Simulation summary

Crystal & Space group & System & Theory & Remark & Result \\
\hline
one F atom on suspended monolayer hexagonal BN with a tetravacancy of one N and its three bonded neighbours & - & landing-site geometry & HSE06-D3(BJ) on r²SCAN+rVV10 geometries & bonds of the sheet break open & total spin magnetic moment 1 μ_B; calculated band gap at Γ for a periodic sheet of 68 atoms 1.90 eV \\
amorphous-phase InGaZnO$_4$ & - & O atom (bonded to 2 In, 1 Ga and 1 Zn; 2.80 Å from the defect) at an O vacancy holding one H (charge -1; as H on metal; the missing O was bonded to 3 In; nearest metals In at 1.7 Å, In at 1.8 Å, In at 2.2 Å, Zn at 3.1 Å and In at 3.2 Å) & r2SCAN & such values missed their lab check; a learned potential made the glass; it may ionize in a larger cell; metals trap two of the electrons, and in HSE06 such forms are almost never as stable as charge +1 & ¹⁷O quadrupolar coupling constant C_Q -1.96 MHz; asymmetry parameter of the nuclear quadrupole interaction 0.63 \\
isolated tungsten adatom on the (111) surface of platinum subjected to 1.5% tensile biaxial strain & - & - & transition-state theory on PBEsol & not checked against measurements & hopping rate per path in the easiest direction at 25 °C 2600 s⁻¹; hopping rate per path in the easiest direction at 100 °C 180000 s⁻¹; hopping rate per path in the easiest direction at 250 °C 2.3e+07 s⁻¹; hopping rate per path in the easiest direction at 400 °C 3.4e+08 s⁻¹ \\
bare monoclinic HfO2(-111) & - & band of the Hf-O stretch of O bonded to Hf and Mo (mixed with the Mo-O stretch of O bonded to three Hf and Mo; Hf-O stretch of O bonded to two Hf and Mo; one mode per cell) at the reacting site after the step MoO2Cl2 → MoO2Cl* + Cl*, 1.3 nm² cell & rev-vdW-DF2 & such values missed their lab check in r2SCAN+rVV10; the product may have lower forms & band position (harmonic approximation) 471 cm⁻¹ \\
OsAl & Pm-3m & Sc migration by the vacancy mechanism, on Al's site, paired with a vacancy of Al & optB86b-vdW on r²SCAN geometries & not checked against measurements; an upper bound; activation energies built on it missed their lab check & E$_m$ (3D) 3.74 eV; peak energy of the highest impurity–vacancy exchange step, measured from the most strongly bound impurity–vacancy pair 3.70 eV \\
α-aluminum oxide & R$\bar{3}$c & defect pair of Zr at the Al position and La at the Al position, charge 0, spin 1/2, about C3 symmetry, nucleus: Al with 6 O at 1.83 to 2.00 Å, 2.89 Å from the atom with the most spin, mean of 3 alike & DD-PBE0 on HSE06 geometries & - & quadrupole coupling constant C$_Q$(²⁷Al) 4.07 MHz; N↑ − N↓ in the atom's Voronoi cell 0.002 electrons \\
bare θ-TaN(0001), ending in Ta & - & Mo atom (in ClMo; bonded to Cl, and to 3 Ta of the surface) of reacted MoO2Cl2 (split into ClMo (on Ta), 2 × O (on Ta) and Cl (on Ta)), surface coverage 1.12 nm⁻² & r²SCAN on r²SCAN+rVV10 geometries & the surface is metastable, as it has a lower form; other products may be lower & ground-state Bader charge of Mo -0.03 e; atoms-in-molecules (AIM) charge on Mo with the core vacancy present and its charge counted -0.29 e; extra electrons in the adsorbate's Bader volumes with the core hole relative to the ground state (overestimate of charge transfer) 1.21 \\
In-Ga-O in the amorphous phase (In:Ga at. ratio 1:2) & - & O atom (bonded to 2 In and 1 Ga; 2.54 Å from the defect) at an O vacancy (charge +2; the missing O was bonded to 1 In and 2 Ga; nearest metals In at 2.4 Å, Ga at 2.5 Å, Ga at 2.6 Å, Ga at 2.8 Å and Ga at 3.2 Å) & r2SCAN & not checked against measurements; a learned potential made the glass; includes a lasting rearrangement of the glass; without the cell's charged background, about 0.2 eV higher per unit of positive charge; with the core hole its sign may differ & initial-state chemical shift of the O 1s binding energy from its mean in the defect-free film -0.29 eV; initial-state O 1s core-level shift (CLS) from the same atom's binding energy in the pristine structure 0.39 eV \\